Computed values

| compound | case | method | remark | result |
|---|---|---|---|---|
| silicon vacancy (V_Si) near the interface of SiO2 with (001)-oriented Si0.75Ge0.25 coherently strained to silicon | 4.8 Å into Si0.75Ge0.25 from interface 2, local environment 1 Ge + 3 Si | r2SCAN | one site in one model; a nearby site is lower; a lower state of another sort isn't counted; the same calculation in HSE06 missed its lab check | trap energy ET − EV for the 0/-1 transition, with respect to the Si0.75Ge0.25 valence band 0.29 eV |
| interstitial H near the interface of pseudomorphic Si on Si0.75Ge0.25(001) | 1.3 Å into the Si from interface 1, bonded to 2 Si at charge +1, bonded to 1 Si at charge -1 | r2SCAN | one site in one model; the same calculation in HSE06 missed its lab check | trap energy ET − EV for the +1/-1 transition, with respect to the Si0.75Ge0.25 valence band 0.37 eV |
| Si vacancy with added 2 H near the interface of HfO2/SiO2 on Si0.75Ge0.25(001) strained to Si | 3.1 Å below interface 1 on the Si0.75Ge0.25 side, top SiO2/Si0.75Ge0.25(001) interface | HISS | one site in one model; the same calculation in HSE06 missed its lab check | trap energy ET − EV for the 0/-1 transition, with respect to the Si0.75Ge0.25 valence band 0.88 eV |